[r2SCAN+rVV10] C16H36Ag2N4O5 (space group C2): elastic stiffness C11 = 31.6 GPa, elastic stiffness C12 = 10.5 GPa, elastic stiffness C13 = 12.2 GPa, elastic stiffness C22 = 19.6 GPa, elastic stiffness C23 = 8.9 GPa, elastic stiffness C33 = 16.1 GPa